DFT results

Formula  Symmetry  System  Functional  Remark  Result
tetragonal Rb2HgGeSe4  I-42m, no. 121  (100) biaxial strain, ε = -0.5%  r2SCAN  -  energy relative to the unstrained cell 0.273 meV/atom; mean in-plane stress, positive in tension -0.291 GPa
CdCN2  R-3m  +0.5% biaxial strain in the (0001) plane  PBEsol  -  energy relative to the unstrained cell 0.265 meV/atom; mean in-plane stress, positive in tension 0.647 GPa
tetragonal Ti4Ni4In2BiSb  I-4, no. 82  (001) biaxial strain, ε = -0.5%  PBEsol  -  energy relative to the unstrained cell 0.684 meV/atom; mean in-plane stress, positive in tension -1.286 GPa
rhombohedral Zn4S3Te  R3m, no. 160  uniaxial [0001] strain of -4.5%  r2SCAN  -  energy relative to the unstrained cell 15.67 meV/atom; uniaxial stress, positive in tension -5.047 GPa
orthorhombic NbPt2  Immm, no. 71  +3% [100]/[001] shear strain  PET-OMAD-S (machine-learned potential)  -  energy relative to the unstrained cell 3.274 meV/atom; shear stress 2.231 GPa
Mg2AgInSe4  I-42m  -1.5% biaxial strain in the (100) plane  PBEsol  -  energy relative to the unstrained cell 1.507 meV/atom; mean in-plane stress, positive in tension -0.608 GPa
monoclinic BaNbP2O8  C2/m, no. 12  under uniaxial strain of +2.25% in the [100] direction, other dimensions fixed  r²SCAN+rVV10  -  energy relative to the unstrained cell 1.581 meV/atom; uniaxial stress, positive in tension 1.599 GPa
rhombohedral BaTiO3  -  +3% (10-10) biaxial strain, out-of-plane dimension fixed  PBEsol  -  energy relative to the unstrained cell 17.78 meV/atom; mean in-plane stress, positive in tension 7.119 GPa
trigonal GaBP2  P3m1, no. 156  (0001) biaxial strain, ε = -1.5%  r2SCAN  -  energy relative to the unstrained cell 6.102 meV/atom; mean in-plane stress, positive in tension -4.241 GPa
trigonal InGa2Al3As6  P3m1, no. 156  (0001) biaxial strain, ε = +4.5%  PBEsol  -  energy relative to the unstrained cell 41.37 meV/atom; mean in-plane stress, positive in tension 5.775 GPa
Na2YBiTe4  P2/m  -2% biaxial strain in the (100) plane  WC  -  energy relative to the unstrained cell 4.097 meV/atom; mean in-plane stress, positive in tension -1.061 GPa
trigonal B3P2Sb  P3m1, no. 156  +1% (0001) biaxial strain, out-of-plane dimension fixed  r2SCAN  -  energy relative to the unstrained cell 2.996 meV/atom; mean in-plane stress, positive in tension 3.549 GPa
rhombohedral Hg5SSeTe3  R3m, no. 160  uniaxial [0001] strain of +2%  r2SCAN  -  energy relative to the unstrained cell 2.211 meV/atom; uniaxial stress, positive in tension 1.106 GPa
trigonal MgCdSnS3  P3m1, no. 156  +1% (11-20) biaxial strain, out-of-plane dimension fixed  r²SCAN+D3(BJ)  -  energy relative to the unstrained cell 2.192 meV/atom; mean in-plane stress, positive in tension 1.672 GPa
rhombohedral NaZnSeH  R-3m, no. 166  (11-20) biaxial strain, ε = -0.75%  r²SCAN+SOC  -  energy relative to the unstrained cell 0.446 meV/atom; mean in-plane stress, positive in tension -0.526 GPa
B2 KH  -  (001) biaxial strain, ε = -1.2%  r²SCAN+D4  -  energy relative to the unstrained cell 0.962 meV/atom; mean in-plane stress, positive in tension -0.703 GPa
tetragonal BaAu2GaGe  I-4m2, no. 119  -2.25% (110) biaxial strain, out-of-plane dimension fixed  SevenNet-0 (machine-learned potential)  -  energy relative to the unstrained cell 11.03 meV/atom; mean in-plane stress, positive in tension -3.470 GPa
monoclinic Mg2Sn2P3As  C2, no. 5  (001) biaxial strain, ε = +1.5%  PBEsol+D3(BJ)  -  energy relative to the unstrained cell 3.045 meV/atom; mean in-plane stress, positive in tension 1.308 GPa
rock-salt HfN  Fm-3m  +1.6% uniaxial strain along [111], other dimensions held  CHGNet 0.3.0 (machine-learned potential)  -  energy relative to the unstrained cell 2.393 meV/atom; uniaxial stress, positive in tension 4.134 GPa
tetragonal Cu2InGaTe4  I-42m, no. 121  (001) biaxial strain, ε = +0.5%  LDA  -  energy relative to the unstrained cell 0.277 meV/atom; mean in-plane stress, positive in tension 0.309 GPa
monoclinic ThSe2Cl2  C2/m, no. 12  (001) biaxial strain, ε = -1.5%  MACE-MPA-0+D3(BJ) (machine-learned potential)  -  energy relative to the unstrained cell 3.022 meV/atom; mean in-plane stress, positive in tension -1.137 GPa
orthorhombic LaLuCo2Si2  Imma, no. 74  uniaxial [100] strain of +1.2%  PET-OMat-S (machine-learned potential)  doubtful: it relaxed to a cell whose proportions differ from the given one's by over 8%  energy relative to the unstrained cell 1.129 meV/atom; uniaxial stress, positive in tension 1.546 GPa
rhombohedral CdZn3S3Se  R3m, no. 160  +4.5% [0001]/[11-20] shear strain  r2SCAN  -  energy relative to the unstrained cell 3.104 meV/atom; shear stress 1.016 GPa
monoclinic Ga3AlNAs3  Pm, no. 6  (001) biaxial strain, ε = +1%  GFN1-xTB (tight binding)  -  energy relative to the unstrained cell 1.584 meV/atom; mean in-plane stress, positive in tension 1.200 GPa